{"compound": "MnGe2", "space_group": "I4/mcm, No. 140", "system": "Zn_Mn, substituted fraction x = 1/8", "method": "LDA", "remark": "doubtful: the cells may differ in a second way, such as a distortion that only some of them made, so their differences needn't come from the stated change", "average DOS within approximately ±0.4 eV of the Fermi level [states/eV per atom]": 0.662, "spin polarization near the Fermi level [%]": 1.12}
{"compound": "WP2", "space_group": "Cmc21", "system": "Zn substituting for W, 1 in 12", "method": "HSE12s", "average DOS within approximately ±0.4 eV of the Fermi level [states/eV per atom]": 0.155}
{"compound": "AlAu4Ba2Ge3", "space_group": "P-4m2, No. 115", "method": "vdW-DF3-opt2", "average DOS within approximately ±0.4 eV of the Fermi level [states/eV per atom]": 0.455}
{"compound": "Mo4N3", "space_group": "Imm2, No. 44", "method": "r²SCAN", "average DOS within approximately ±0.4 eV of the Fermi level [states/eV per atom]": 0.427}
{"compound": "Al4IrYSi2", "space_group": "P4/mmm, No. 123", "method": "PBEsol", "average DOS within approximately ±0.4 eV of the Fermi level [states/eV per atom]": 0.323}
{"compound": "GaAl17Rh15Ir3", "space_group": "Cm, No. 8", "method": "SG4", "average DOS within approximately ±0.4 eV of the Fermi level [states/eV per atom]": 0.350}
{"compound": "Au4VSc", "space_group": "P4/mmm, No. 123", "system": "Ag_Au (next to 5 Au, 4 Sc and 1 V), substituted fraction x = 1/16", "method": "PBEsol", "average DOS within approximately ±0.4 eV of the Fermi level [states/eV per atom]": 0.557, "spin polarization near the Fermi level [%]": 40.62, "total magnetic moment per cell [μ_B]": 5.732, "largest local spin magnetic moment μ_spin [μ_B]": 1.607}
{"compound": "Ni7Ti", "space_group": "Fm-3m, No. 225", "system": "neutral V_Ni (next to 10 Ni and 2 Ti), 32-atom supercell", "method": "PBEsol", "average DOS within approximately ±0.4 eV of the Fermi level [states/eV per atom]": 1.380, "spin polarization near the Fermi level [%]": -15.62, "total magnetic moment per cell [μ_B]": 4.509, "largest local spin magnetic moment μ_spin [μ_B]": 0.363}
{"compound": "CoSmSi3", "space_group": "Fmm2, No. 42", "method": "HSEsol", "average DOS within approximately ±0.4 eV of the Fermi level [states/eV per atom]": 0.353, "largest local spin magnetic moment μ_spin [μ_B]": 5.295}
{"compound": "Pt2S3", "space_group": "R-3m, No. 166", "system": "Co_Pt (3-fold site), substituted fraction x = 1/12", "method": "HSE06", "average DOS within approximately ±0.4 eV of the Fermi level [states/eV per atom]": 0.181}
{"compound": "HfZrCS", "space_group": "P-3m1", "system": "neutral S vacancy, 32-atom cell", "method": "HISS", "average DOS within approximately ±0.4 eV of the Fermi level [states/eV per atom]": 0.207}
{"compound": "Cr2NiTe4", "space_group": "I41/amd, No. 141", "system": "Mn_Cr, substituted fraction x = 1/8", "method": "vdW-DF2", "average DOS within approximately ±0.4 eV of the Fermi level [states/eV per atom]": 0.548, "spin polarization near the Fermi level [%]": 18.74, "total magnetic moment per cell [μ_B]": 20.81, "largest local spin magnetic moment μ_spin [μ_B]": 3.266}
{"compound": "SnInCo", "space_group": "P4/mbm, No. 127", "method": "LDA", "average DOS within approximately ±0.4 eV of the Fermi level [states/eV per atom]": 0.695}
{"compound": "Al4Pt2Co", "space_group": "C2/m, No. 12", "method": "LDA", "average DOS within approximately ±0.4 eV of the Fermi level [states/eV per atom]": 0.255}
{"compound": "Sc2CS", "space_group": "R-3m, No. 166", "system": "neutral V_S, 28-atom supercell", "method": "PBEsol", "average DOS within approximately ±0.4 eV of the Fermi level [states/eV per atom]": 0.219}
{"compound": "Cu2NiMg4", "space_group": "R-3m, No. 166", "system": "neutral Cu_i, 28-atom supercell", "method": "AM05", "average DOS within approximately ±0.4 eV of the Fermi level [states/eV per atom]": 0.381}
{"compound": "Au2CuSn3", "space_group": "P21/m", "system": "Pt substituting for Cu, 1 in 4", "method": "HISS", "average DOS within approximately ±0.4 eV of the Fermi level [states/eV per atom]": 0.284}
{"compound": "Al3RuTa2", "space_group": "P63/mmc, No. 194", "method": "HISS", "average DOS within approximately ±0.4 eV of the Fermi level [states/eV per atom]": 0.488}
{"compound": "ordered Ta0.125Nb0.875As0.125P0.875", "space_group": "P2, No. 3", "system": "neutral V_Nb (site 1 of 5), 32-atom supercell", "method": "PBEsol", "average DOS within approximately ±0.4 eV of the Fermi level [states/eV per atom]": 0.424}
{"compound": "Mn2Fe9Co", "space_group": "P-6m2", "method": "PBEsol", "remark": "not the ground state", "average DOS within approximately ±0.4 eV of the Fermi level [states/eV per atom]": 1.292, "spin polarization near the Fermi level [%]": 3.66, "Hill-averaged shear modulus GH [GPa]": 185.3, "modulus of elasticity (Hill average) [GPa]": 458.4, "elastic stiffness constant C11 [GPa]": 545.5, "elastic stiffness constant C12 [GPa]": 184.6}
{"compound": "Pd2Nb3", "space_group": "I4/mmm, No. 139", "method": "r2SCAN+D3(BJ)-ATM", "average DOS within approximately ±0.4 eV of the Fermi level [states/eV per atom]": 0.705}
{"compound": "Au2InSb", "space_group": "Pmmn, No. 59", "system": "Pb_In, 12.5% Pb substitution", "method": "r2SCAN+rVV10", "average DOS within approximately ±0.4 eV of the Fermi level [states/eV per atom]": 0.364}
{"compound": "Al5N4As", "space_group": "Cm, No. 8", "system": "C_N (site 1 of 2), substituted fraction x = 1/12", "method": "r2SCAN+SOC", "average DOS within approximately ±0.4 eV of the Fermi level [states/eV per atom]": 0.036}
{"compound": "Ti2Ru", "space_group": "I4/mmm", "system": "V substituting for Ti, 1 in 18", "method": "r2SCAN-L", "average DOS within approximately ±0.4 eV of the Fermi level [states/eV per atom]": 0.947}